DFT results

PBE0 run on AlGa3P4 (space group P-43m) (remark: doubtful: it includes the strain energy of another functional's geometry) finished: formation energy referenced to the F-43m phases of AlP and GaP = 1.921 meV/atom